Simulation summary

zinc-blende aluminum monophosphide, Y at the Al position | r2SCAN | Bader charge of the Y atom in charge state 0: 1.82 e
one Li atom on free-standing monolayer h-BN with a single B vacancy, at 2% biaxial tension, at the transition state for passing through | r²SCAN+rVV10 | magnitude of z relative to the sheet midplane: 0.02 Å | Bader partial charge of lithium: 0.87 e | μ_Li (Hirshfeld): 0.07 μ_B | total spin magnetic moment: 2 μ_B | shortest Li–N distance d$_{min}$: 1.77 Å | energy required to deform the sheet: 0.35 eV
amorphous ternary oxide containing indium and zinc in a mole ratio of 1 to 5, O atom (neighbours In at 2.12 Å (which has 4 O), In at 2.13 Å (6 O), In at 2.15 Å (5 O); 2.91 Å from the defect) at an O vacancy (charge +1; the missing O was bonded to 1 In and 3 Zn; nearest metals Zn at 2.0 Å, In at 2.0 Å, Zn at 2.3 Å, Zn at 2.4 Å and Zn at 3.6 Å) | HSE06 on r²SCAN geometries (remark: a learned potential made the glass; this form is never the stable one in HSE06) | s-channel spin population in the atom's projector augmented-wave sphere: 0.005 electrons | p-orbital spin population in the atom's PAW sphere: 0.070 electrons
gaseous IrCp(CO)(PF3)⁺, doublet, cation of: carbonyl(cyclopentadienyl)(trifluorophosphine)iridium | ωB97X-D3(BJ) | carbonyl ligand Hirshfeld spin population: 0.09 | Hirshfeld spin population on the trifluorophosphine ligand: 0.07
amorphous Al2O3 with 7.2 OH per nm², reaction O-H* + MoO2Cl2 → O-MoO2Cl* + HCl at a full inhibitor layer of iodoethane (bound by EtI + H* → C2H5* + HI; 4.5 per nm²), 1.11 nm² cell | optB88-vdW//r²SCAN+rVV10 (remark: not checked against measurements; a higher saddle may lie on the way; an unconfirmed saddle; one patch of a glass that a learned potential made; the slab has a lower form) | apparent activation energy relative to the separated reactants: -0.54 eV | activation barrier from the adsorbed state: 0.50 eV
wolfram (space group Im-3m), shear plane (112), shear direction [11-1], remaining stresses zero | RPBE | shear stress based on instantaneous area at a shear strain γ of 1.4%: 2.16 GPa | shear stress based on instantaneous area at a shear strain γ of 3.5%: 5.28 GPa | shear stress based on instantaneous area at a shear strain γ of 7%: 10.1 GPa | shear stress based on instantaneous area at a shear strain γ of 10.5%: 14.0 GPa | shear stress based on instantaneous area at a shear strain γ of 14%: 16.7 GPa | shear stress based on instantaneous area at a shear strain γ of 17.5%: 18.6 GPa
O vacancy with added NH near the interface of amorphous Al2O3 on bixbyite In2O3(001), 0.0 Å from interface 1, on the bixbyite In$_{2}$O$_{3}$ side | r2SCAN (remark: one site in one model; not checked against measurements) | binding energy with respect to a gas-phase NH radical, positive when bound, with charge q = +1 before and after: 4.18 eV | binding energy with respect to a gas-phase NH radical, positive when bound, with charge q = 0 before and after: 5.43 eV | binding energy (positive if bound) relative to a free NH radical (Fermi level at the VBM of bixbyite In2O3): 2.47 eV | binding energy (positive if bound) relative to a free NH radical (Fermi level at mid-gap of bixbyite In2O3): 4.13 eV | binding energy (positive if bound) relative to a free NH radical (Fermi level at the CBM of bixbyite In2O3): 5.43 eV
hydroxylated monoclinic ZrO2(-111), with 4.5 bridging OH per nm², reaction [C4H8O]H* + HfCl4 → [C4H8O]HfCl3* + HCl at a full inhibitor layer of butanal (bound by butanal + H* → C4H9O*; 3.0 per nm²), less one molecule per cell,, 1.33 nm² cell | ωB97M-V//r²SCAN+rVV10 (remark: not checked against measurements; an unconfirmed saddle) | apparent activation energy relative to the separated reactants: -0.77 eV | activation barrier from the adsorbed state: 2.51 eV
atomic H adsorbed on Rh(111) precovered with 1.3 acac per nm², 1.57 nm² cell, acac: acetylacetonate | RPBE//rev-vdW-DF2 (remark: the same calculation in rev-vdW-DF2 missed its lab check on clean surfaces) | E$_{f}$ [reference species: H$_{2}$(g)]: -0.35 eV
α-cristobalite SiO2(101) with 4.9 single silanols per nm², band of the O-H stretch of weakly hydrogen-bonded OH bonded to Si (one mode per cell) at the reacting site before the step O-H* + GaMe3 → O-GaMe2* + CH4, 1.6 nm² cell | PBEsol (remark: not checked against measurements; rough, from few k-points) | integrated IR absorption intensity per cell, summed over both in-plane polarisations: 540 km/mol
clean Ge-terminated Si(001)-(2×1), reaction In (second layer) + Ge (top layer) → In (top layer) + Ge (second layer) (direct exchange between the top two layers; the two bonded atoms swap places directly, with no adatom or vacancy to help), 2.36 nm² supercell | RPBE//r²SCAN+rVV10 (remark: not checked against measurements) | reaction energy (ΔE$_{rxn}$): -0.68 eV
α-quartz GeO2 (space group P3121), N on O's site, charge +1, spin 1, about C1 symmetry, nucleus: N with 2 Ge at 1.93 to 1.95 Å, part of the defect and with the most spin | HSE06 (remark: a lower, rearranged state exists) | p-orbital spin population in the atom's PAW sphere: 1.196 electrons